DFT results

According to PBEsol+DMFT, trigonal Fe7Ni2 intermetallic (P-3m1, trigonal) has a largest lasting moment of a d shell in the paramagnet of 1.993 μB and a largest instantaneous moment of a d shell of 2.455 μB. According to PBEsol+DMFT, monoclinic Mg2ZrMnN4 (magnesium zirconium manganese nitride) (P2/m, monoclinic) (keeping the Mg2ZrTiN4 lattice) has a largest lasting moment of a d shell in the paramagnet of 3.083 μB and a largest instantaneous moment of a d shell of 3.316 μB. At the PBEsol+DMFT level, orthorhombic Ni3Cu2Zn3 intermetallic (Immm, orthorhombic) shows a largest lasting moment of a d shell in the paramagnet of 0.056 μB, a largest instantaneous moment of a d shell of 0.914 μB and a mass enhancement of the quasiparticles of 1.254. According to PBEsol+DMFT, orthorhombic Mn2FePb3 intermetallic (Cmmm, orthorhombic) has a largest lasting moment of a d shell in the paramagnet of 2.910 μB and a largest instantaneous moment of a d shell of 3.208 μB.